Simulation summary

monoclinic zirconia, (Si_Zr–Si_Zr) defect complex, charge +1, spin 1/2, about C1 symmetry, nucleus: Zr with 7 O at 2.05 to 2.26 Å, 2.21 Å from the atom with the most spin by DD-PBE0 on HSE06 geometries (remark: the isotropic part lacks core polarization) => anisotropic component (A∥ − A_iso)/2 of the ⁹¹Zr hyperfine tensor 0.66 MHz